Calculated properties

We ran detailed balance with unit sticking on rev-vdW-DF2 on CH3C(CH3)C(CH3)CH3 on Ru(10-11) (remark: this method missed its lab check on binding energies) and found that its log10 of the desorption rate constant in s⁻¹ at 200 °C is 2.8, its log10 of the desorption rate constant in s⁻¹ at 300 °C is 5.6 and its log10 of the desorption rate constant in s⁻¹ at 400 °C is 7.5.
When AlCl2F adsorbed on the (110) facet of Al3Ta with Al as the terminating layer is calculated with detailed balance with unit sticking on rev-vdW-DF2 (remark: this method missed its lab check on binding energies), the log10 of the desorption rate constant in s⁻¹ at 200 °C is -7.6, the log10 of the desorption rate constant in s⁻¹ at 300 °C is -3.3 and the log10 of the desorption rate constant in s⁻¹ at 400 °C is -0.3.
We ran detailed balance with unit sticking on r2SCAN+rVV10//rev-vdW-DF2 on BHCl2 adsorbed on Rh(111) (remark: the same calculation in rev-vdW-DF2 missed its lab check on binding energies; the slab's lower magnetic state isn't used) and found that its log10 of the desorption rate constant in s⁻¹ at 200 °C is -6.2, its log10 of the desorption rate constant in s⁻¹ at 300 °C is -2.2 and its log10 of the desorption rate constant in s⁻¹ at 400 °C is 0.5.
We ran detailed balance with unit sticking on rev-vdW-DF2 on SiH3Cl adsorbed on the (10-12) facet of NbSi2 with Si as the terminating layer (remark: this method missed its lab check on binding energies; some starts fell apart, so it may be short-lived) and found that its log10 of the desorption rate constant in s⁻¹ at 200 °C is 6.2, its log10 of the desorption rate constant in s⁻¹ at 300 °C is 8.0 and its log10 of the desorption rate constant in s⁻¹ at 400 °C is 9.2.
We ran detailed balance with unit sticking on optB88-vdW//rev-vdW-DF2 on SiCl3I adsorbed on Si-terminated TiSi2(111) (Strukturbericht C54) (remark: the same calculation in rev-vdW-DF2 missed its lab check on binding energies) and found that its log10 of the desorption rate constant in s⁻¹ at 200 °C is 11.2, its log10 of the desorption rate constant in s⁻¹ at 300 °C is 12.1 and its log10 of the desorption rate constant in s⁻¹ at 400 °C is 12.6.
We ran detailed balance with unit sticking on optB88-vdW//rev-vdW-DF2 on AlH2(N(CH3)2) on the (110) surface of tungsten (remark: the same calculation in rev-vdW-DF2 missed its lab check on binding energies) and found that its log10 of the desorption rate constant in s⁻¹ at 200 °C is -16.0, its log10 of the desorption rate constant in s⁻¹ at 300 °C is -10.0 and its log10 of the desorption rate constant in s⁻¹ at 400 °C is -5.9.
We ran detailed balance with unit sticking on r2SCAN+rVV10//rev-vdW-DF2 on CH3NH2 on Mo(110) (remark: the same calculation in rev-vdW-DF2 missed its lab check on binding energies) and found that its log10 of the desorption rate constant in s⁻¹ at 200 °C is 2.4, its log10 of the desorption rate constant in s⁻¹ at 300 °C is 4.8 and its log10 of the desorption rate constant in s⁻¹ at 400 °C is 6.4.
When Al(N(CH3)2)2Cl adsorbed on Al-terminated θ-CuAl2(001) is calculated with detailed balance with unit sticking on optB88-vdW//rev-vdW-DF2 (remark: the same calculation in rev-vdW-DF2 missed its lab check on binding energies), the log10 of the desorption rate constant in s⁻¹ at 200 °C is -10.0, the log10 of the desorption rate constant in s⁻¹ at 300 °C is -4.8 and the log10 of the desorption rate constant in s⁻¹ at 400 °C is -1.2.
We ran detailed balance with unit sticking on r2SCAN+rVV10//rev-vdW-DF2 on CH3C(CH2)NH2 adsorbed on the (111) facet of CoSi2 with Si as the terminating layer (remark: the same calculation in rev-vdW-DF2 missed its lab check on binding energies) and found that its log10 of the desorption rate constant in s⁻¹ at 200 °C is 2.9, its log10 of the desorption rate constant in s⁻¹ at 300 °C is 5.3 and its log10 of the desorption rate constant in s⁻¹ at 400 °C is 7.0.
When CH3C(CH2)CH3 adsorbed on the (10-12) facet of TaSi2 with Si as the terminating layer is calculated with detailed balance with unit sticking on r2SCAN+rVV10//rev-vdW-DF2 (remark: the same calculation in rev-vdW-DF2 missed its lab check on binding energies), the log10 of the desorption rate constant in s⁻¹ at 200 °C is 6.6, the log10 of the desorption rate constant in s⁻¹ at 300 °C is 8.6 and the log10 of the desorption rate constant in s⁻¹ at 400 °C is 9.9.
When CH3C(CH2)OH on Ni(111) is calculated with detailed balance with unit sticking on r2SCAN+rVV10//rev-vdW-DF2 (remark: the same calculation in rev-vdW-DF2 missed its lab check on binding energies), the log10 of the desorption rate constant in s⁻¹ at 200 °C is 3.9, the log10 of the desorption rate constant in s⁻¹ at 300 °C is 6.2 and the log10 of the desorption rate constant in s⁻¹ at 400 °C is 7.8.
We ran detailed balance with unit sticking on rev-vdW-DF2 on CH3CN adsorbed on the Co/Si-terminated CoSi(100) surface (remark: this method missed its lab check on binding energies) and found that its log10 of the desorption rate constant in s⁻¹ at 200 °C is 3.2, its log10 of the desorption rate constant in s⁻¹ at 300 °C is 5.5 and its log10 of the desorption rate constant in s⁻¹ at 400 °C is 7.0.